| compound | space group | system | functional | remark | result |
|---|---|---|---|---|---|
| interstitial H in amorphous In2O3 (in cells of 150 atoms) | - | - | DD-PBE0 | a learned potential made the glass; not checked against measurements; some of its traps are shallow in r2SCAN, and may ionise in a larger cell | standard deviation among sites of the thermodynamic charge transition level (+1/-1) 0.33 eV; standard deviation among sites of the charge-state transition level (+1/-1), after any energetically downhill hop in either charge state 0.32 eV |
| gaseous HfCl2(hmds) | - | name: (bis(trimethylsilyl)amido)dichlorohafnium | ωB97M-V//ωB97X-D3(BJ) | not checked against measurements | adiabatic ionization energy (AIE) including structural rearrangement of the cation 5.43 eV |
| (101) surface of α-cristobalite SiO₂ with a single-silanol density of 4.9 nm⁻² | - | C atom (in C9H17N2O3Zr; bonded to H, 2 C and Zr; C-C 1.38 to 1.42 Å, C-Zr 2.53 Å) of the adsorbed product of the step O-Zr(C5H5)(NMe2)2* + O3 → O-Zr(NMe2)2(C5H5O3)* (earlier: ZrCp(NMe2)3 binds at O-H and loses NMe2 as HNMe2), surface coverage 0.61 nm⁻² | r2SCAN+rVV10 | the product may have lower forms | bond distance R(C–H) 1.08 Å; height h above the top non-H atom of the adsorbate-free slab 3.4 Å |
| titanium carbide | Fm3̄m | bismuth incorporated on the titanium sublattice (Bi_Ti), element-rich limits at μi = μi(pure element) or where a vacancy formation energy reaches zero, other compounds neglected | r²SCAN | not checked against measurements | dissolution energy of Bi from bulk Bi (Ti-rich) 8.45 eV; dissolution energy of Bi from bulk Bi (C-rich) 7.65 eV |
| HZO | Pc | missing oxygen atom next to aluminum incorporated on the zirconium sublattice (V_O–Al_Zr), polar orthorhombic phase, Hf and Zr in alternate (001) planes, charge 0, spin 1/2, on the O site with 2 Hf and 2 Zr at a mean 2.19 Å, about C1 symmetry, nucleus: O with 2 Hf at 2.04 to 2.17 Å and 1 Zr at 2.11 Å, 3.5 Å from the atom with the most spin | PBEsol on HSE06 geometries | - | isotropic hyperfine parameter a for ¹⁷O -4.89 MHz; anisotropic ¹⁷O hyperfine coupling constant b (A∥ = a + 2b) -2.01 MHz; ¹⁷O quadrupolar coupling constant CQ 1.48 MHz; spin density integrated over the atom's Voronoi cell 0.025 electrons |
| oxygen vacancy near the HfO₂/GaAs(110) interface | - | d = 4.2 Å from interface 1 (upper GaAs(110)/a-HfO₂ interface) into amorphous HfO₂, coordinated by 4 Hf | HISS | one site in one model; one charge is only metastable; the glass itself may hold the carrier; includes a wider rearrangement of the stack; the same calculation in HSE06 missed its lab check | (-1/-2) charge transition level above the VBM of GaAs 2.09 eV |
| AlN(101̄0) with coadsorbed NH₂ and H, one on each first-layer Al and N atom, respectively | - | C atom (in C2H3O2, which has no bond to the surface; bonded to 2 O and C) of reacted acetic acid (split into C2H3O2 (with no bond to the surface) and H (on N)), surface coverage 1.08 nm⁻² | PBEsol ΔSCF on r2SCAN+rVV10 geometries | not checked against measurements; other products may be lower | C 1s CLS vs. the C site with 2 O and one C as bonded neighbors in gas-phase AcOH -3.23 eV |
| wurtzite gallium nitride | - | interstitial beryllium atom next to cadmium incorporated on the gallium sublattice (Beᵢ–Cd_Ga), charge +1, atom: N with 1 Be at 1.60 Å, 3 Ga at 1.98 Å and 1 Cd at 2.30 Å, 1.6 Å from the defect | r2SCAN ΔSCF | such values missed their lab check | N 1s BE shift vs. pristine crystal 0.60 eV; initial-state N 1s binding-energy shift with respect to the pristine crystal 0.55 eV; screening contribution to the N 1s binding-energy shift with respect to the pristine crystal 0.05 eV |
| substitutional nitrogen impurity (N_O) in an amorphous oxide of Ga and Zn in the atomic ratio 5:1 | - | relative to half a molecule each of N₂ and O₂, electron chemical potential at the CBM, O site originally bonded to Ga at 1.84, 1.86 and 2.01 Å | r²SCAN | a learned potential made the glass; not checked against measurements, and a related check on crystals missed; one site in one model; may include the glass's own relaxation | ΔEf (charge -1) 3.66 eV |
| Ge(GeH₃)₂(OH)-GeH₃ germanium cluster model with its Ge-Ge bond oxidized by H₂O₂ and HF in aqueous solution | - | microsolvated with 3 more H2O, 1 mol/L etchant, pre-formed etchant complex, alternative route, oxidation in a single step | ωB97M-V/SMD//B3LYP-D4 | this method missed its lab check; probably too high, as this functional overestimates saddles with a long O-O bond; ωB97M-V's barriers for Ge and SiGe are far above those from measured etch rates | activation free energy at 25 °C (largest rise from the reactants or any earlier minimum) 146.6 kJ mol⁻¹ |
| baddeleyite-type hafnium oxide | - | niobium incorporated on the hafnium sublattice next to carbon incorporated on the oxygen sublattice (Nb_Hf–C_O), charge -2, spin 1/2, on the O site with 4 Hf at a mean 2.20 Å, about C1 symmetry, nucleus: Nb with 1 C at 1.99 Å and 6 O at 2.10 to 2.36 Å, part of the defect and with the most spin | HSE | transition-metal guests' couplings missed their lab check; the orbital term is left out, and may be large | dipolar ⁹³Nb hyperfine coupling T (A∥ = A_iso + 2T) -94.7 MHz |
| IGZO | P2/m | tin incorporated on the gallium sublattice next to nitrogen incorporated on the oxygen sublattice (Sn_Ga–N_O), cation-ordered cell, O site with 2 Ga + 2 Zn neighbours and average bond length 2.03 Å, M = 1 μB at charge +3, M = 0 μB at charge +2 | HISS + one-dimensional multiphonon theory with HSE06 coupling | one charge is never the lowest (negative U); the pair isn't bound at some charges; other routes probably dominate; such values missed their lab check badly, and real capture can be far faster | σn (direct multiphonon, 300 K, q = +3) 2.2e-17 cm² |
| gaseous MoO2H | - | name: hydridodioxomolybdenum | binary-encounter-Bethe (BEB) theory on G0W0 levels//ωB97X-D3(BJ) | not checked against measurements | 10 eV total electron ionisation (EI) cross-section 0.0457 Å²; 12 eV total electron ionisation (EI) cross-section 0.196 Å²; 15 eV total electron ionisation (EI) cross-section 1.06 Å²; 20 eV total electron ionisation (EI) cross-section 2.96 Å²; 30 eV total electron ionisation (EI) cross-section 5.43 Å²; 50 eV total electron ionisation (EI) cross-section 7.56 Å² |
| zinc-blende GaAs | F-43m | Au on Ga's site, charge -2, atom: As with 3 Ga at 2.41 Å and 1 Au at 2.48 Å, 2.5 Å from the defect | PBEsol ΔSCF on r2SCAN geometries | such values missed their lab check; one k-point can split like atoms by about 0.3 eV | As 3d BE shift vs. pristine crystal -0.79 eV |
| Ga-Zn-O in the amorphous phase (Ga:Zn at. ratio 1:2) | - | O atom (bonded to 1 Ga and 2 Zn; 2.79 Å from the defect) at an O vacancy holding one H (charge +1; as H on metal; the missing O was bonded to 1 Ga and 2 Zn; nearest metals Ga at 1.8 Å, Zn at 1.9 Å, Zn at 2.6 Å, Zn at 3.4 Å and Ga at 3.4 Å) | r²SCAN | not checked against measurements; a learned potential made the glass; without the cell's charged background, about 0.2 eV higher per unit of positive charge; with the core hole its sign may differ | initial-state chemical shift of the O 1s binding energy from its mean in the defect-free film -0.40 eV; O 1s binding energy shift in the initial-state approximation, relative to the same atom without the defect 0.12 eV |
| cubic aluminum arsenide | - | interstitial magnesium atom (Mgᵢ), lowest-energy state along the hop path | GGA-PBEsol | not checked against measurements | relaxation volume (charge state +2, electron reservoir at the VBM) 16.7 Å^3; ΔV_rel (q = +2, EF = EC) 9.2 Å^3 |
| amorphous In-Ga oxide (In:Ga = 1:5) | - | Ga atom (bonded to 4 O; 3.95 Å from the defect) at an O vacancy (charge +2; the missing O was bonded to 3 Ga; nearest metals Ga at 2.0 Å, Ga at 2.0 Å, Ga at 2.3 Å, Ga at 2.8 Å and Ga at 3.0 Å) | HSE06 on r2SCAN geometries | such values missed their lab check; a learned potential made the glass | C_Q(⁷¹Ga) 16.1 MHz |
| Ti(OiPr)4 adsorbed on bare Al(111) | - | adsorbed as the whole molecule, 0.69 per square nanometre | r2SCAN+rVV10 | - | work function shift upon adsorption -1.05 eV |
| SiI₄ on Si/Ti-terminated Ti₅Si₃(0001) | - | - | detailed balance with unit sticking on optB88-vdW//rev-vdW-DF2 | the same calculation in rev-vdW-DF2 missed its lab check on binding energies; the program warned about an electronic state; some starts fell apart, so it may be short-lived | log10 of the thermal desorption rate constant k_des in s⁻¹ at 200 °C -7.9; log10 of the thermal desorption rate constant k_des in s⁻¹ at 300 °C -3.7; log10 of the thermal desorption rate constant k_des in s⁻¹ at 400 °C -0.7 |
| gas-phase dissociative ionization e⁻ + Mo(CO)5(NMe3) → Mo(CO)5⁺ + NMe3 + 2 e⁻ | - | - | r2SCAN-D4//ωB97X-D3(BJ) | not checked against measurements | minimum energy thermochemically required for the reaction at 0 K 9.81 eV |
| cleavage of adsorbed N₂H₄ into 2 surface-bound NH₂ fragments on the (111) surface of iridium already carrying 3.1 acetylacetonate groups per square nanometer | - | 1.61 nm² cell, acac: acetylacetonate | optB88-vdW//rev-vdW-DF2 | the same calculation in rev-vdW-DF2 missed its lab check on clean surfaces' barriers; the layer rearranges into a lower form than its reference; the layer has a lower arrangement that the search missed; the search may have missed a lower arrangement of the layer | activation barrier for the back reaction starting from separately adsorbed products 0.57 eV |
| N vacancy near the interface of Si₃N₄ on the polar faces of GaN | - | 3.7 Å deep in a-Si₃N₄ on N-face GaN (0001̄), interface 2, 3 Si neighbours | HSE | one site in one model; includes a wider rearrangement of the stack; the carrier is trapped on other atoms nearby; not converged with the cell's size; this method missed its lab check; includes rebonding | position of the vertical 0 → -1 level above the top of the valence band of GaN 2.98 eV; structural relaxation energy after vertical charging, q = 0 to q = -1 1.29 eV; mass-weighted displacement ΔQ between charge states 0 and -1 3.3 amu^½ Å |
| Cl-adsorbed Au(111) (θ = 20.6 Cl/nm², initially adsorbate-free surface) | - | 0.87 nm² slab cell | r2SCAN+rVV10 | a lower structure may exist; a rebuilt layer, which a real surface needn't reach; from a provisional projection | initial-state average ICOHP of the back bonds to Au left unbroken, for surface Au that gains 1 added Cl neighbours -0.66 eV; ⟨ICOHP⟩ of intact Au–Au backbonds, after modification, surface Au with 1 added Cl -0.69 eV |
| gaseous Ni(NH2) | - | name: amidonickel | binary-encounter-Bethe (BEB) theory on G0W0 levels//ωB97X-D3(BJ) | not checked against measurements | peak value of the total electron ionisation cross-section Q_ion 7.90 Å²; energy of the electron-impact ionisation cross-section maximum 94 eV |